First-principles data

the transition state of the gas-phase abstraction Al(CH3CH(CH3)O)(CH3)2 + Cl → Al(CH3CH(CH3)O)(CH2)(CH3) + HCl, doublet path by ωB97X-D3(BJ) => bond-breaking C···H distance 1.70 angstrom, Mayer bond order of the scissile carbon–hydrogen bond 0.21, length of the developing chlorine–hydrogen bond 1.38 angstrom, Cl–H Mayer bond order (forming bond) 0.73
gas-phase abstraction Rh(EtCp)(cod) + CH3 → Rh(cyclo[C(CH2CH2)CHCHCHCH])(cod) + CH4, cod: 1,5-cyclooctadiene by ωB97X-D3(BJ) => C-H bond length in the second product (bond formed by the reaction) 1.10 angstrom, C–H Mayer bond order in the second product (new bond) 1.00, net charge on C in the second product from Hirshfeld population analysis -0.17 e
transition state of the gas-phase abstraction Ru(chd)(CO)3 + Br → Ru(cyclo[CH2CHCHCHCHCH])(CO)3 + HBr, doublet path; chd: 1,3-cyclohexadiene by ωB97X-D3(BJ) => bond-breaking C···H distance 1.50 angstrom, Mayer bond order of the scissile carbon–hydrogen bond 0.34, length of the developing bromine–hydrogen bond 1.58 angstrom, Br–H Mayer bond order (forming bond) 0.68
reactant complex of the gas-phase abstraction Al(CH3CH(CH3)O)(CH3)2 + Cl → Al(CH3CH(CH2)O)(CH3)2 + HCl, doublet spin state by ωB97X-D3(BJ) => distance between the C and H atoms whose bond is broken in the reaction 1.10 angstrom, Mayer bond order (MBO) of the C–H bond cleaved during the reaction 0.97, r_Cl–H (bond formed during the reaction) 3.36 angstrom, Cl-H MBO (bond formed on reaction) 0.00
first-order saddle point along the gas-phase oxidative-addition pathway from Ir(CH$_2$CHCH$_2$)(CO)$_3$ + CH$_4$ to IrH(CH$_2$CHCH$_2$)(CH$_3$)(CO)$_3$, on the S = 0 spin surface by ωB97X-D3(BJ) => bond-breaking C···H distance 1.47 angstrom, Mayer bond order of the scissile carbon–hydrogen bond 0.47, length of the developing iridium–carbon bond 2.29 angstrom, Ir–C Mayer bond order (forming bond) 0.47, length of the developing iridium–hydrogen bond 1.65 angstrom, Ir–H Mayer bond order (forming bond) 0.50
transition state of the gas-phase abstraction Pt(CH3)2(cod) + NH2 → Pt(CH2)(CH3)(cod) + NH3, doublet path; cod: 1,5-cyclooctadiene by ωB97X-D3(BJ) => bond-breaking C···H distance 1.27 angstrom, Mayer bond order of the scissile carbon–hydrogen bond 0.63, length of the developing nitrogen–hydrogen bond 1.35 angstrom, N–H Mayer bond order (forming bond) 0.44
reactant complex of the gas-phase abstraction Al(CH3CH(CH3)O)(CH3)2 + F → Al(CH3CH(CH3)O)(CH2)(CH3) + HF, doublet spin state by ωB97X-D3(BJ) => distance between the C and H atoms whose bond is broken in the reaction 1.09 angstrom, Mayer bond order (MBO) of the C–H bond cleaved during the reaction 0.94, r_F–H (bond formed during the reaction) 2.93 angstrom, F-H MBO (bond formed on reaction) 0.00
reactant complex of the gas-phase oxidative addition Mo(CH2CHCH2)Cp(CO) + CH4 → MoH(CH2CHCH2)(CH3)Cp(CO), singlet state by ωB97X-D3(BJ) => distance between the C and H atoms whose bond is broken in the reaction 1.12 angstrom, Mayer bond order (MBO) of the C–H bond cleaved during the reaction 0.88, r_Mo–C (bond formed during the reaction) 2.78 angstrom, Mo-C MBO (bond formed on reaction) 0.21, r_Mo–H (bond formed during the reaction) 2.03 angstrom, Mo-H MBO (bond formed on reaction) 0.12